Computed values

We ran HSE06 + Boltzmann transport with a constant mean free path on CaPtSn (space group Pnma) (r2SCAN structure, axes b < a < c) (remark: not checked against measurements) and found that its transverse orbital magnetoresistance Δρ/ρ (averaged over three axes, with field times mean free path at 100 T nm) is 1.7 %, its transverse orbital magnetoresistance Δρ/ρ (averaged over three axes, with field times mean free path at 1000 T nm) is 36 %, its longitudinal orbital magnetoresistance Δρ/ρ (averaged over three axes, with field times mean free path at 100 T nm) is 0.76 % and its longitudinal orbital magnetoresistance Δρ/ρ (averaged over three axes, with field times mean free path at 1000 T nm) is 14 %.